{"compound": "rhombohedral ZnSiN2 (zinc silicon nitride)", "space_group": "R3m", "system": "uniaxially strained by -2.25% along [11-20]", "method": "HSE06@PBE", "calculated Eg [eV]": 2.16}
{"compound": "cubic NbZnLaSrO6", "space_group": "F-43m", "method": "DFT (PBE)", "formation energy from the elements [eV per atom]": -2.69}